We ran LDA on a (11-20)-oriented surface of trigonal TiTa2SiC4 (P3m1) (8.2 Å thick layer) and found that its electronic density of states near the Fermi level (within about 0.2 eV) is 0.473 states/eV per atom. When monoclinic Mo5V4 (C2/m) is calculated with MACE-MPA-0 (machine-learned potential), the lowest optical-branch frequency at the BZ center (negative for an imaginary mode) is 141.1 1/cm. When a (100)-oriented surface of monoclinic Al4InAs3Sb2 (C2) (14.1 Å thick layer) is calculated with MVS, the electron affinity χ is 4.5 eV. We ran HSE06+D3(BJ) on a 2D slab of monoclinic Pt5Se9Te (Cm) (thickness 1 layer) (remark: doubtful: it includes the strain energy of another functional's geometry) and found that its enthalpy of formation is -0.2 eV/atom.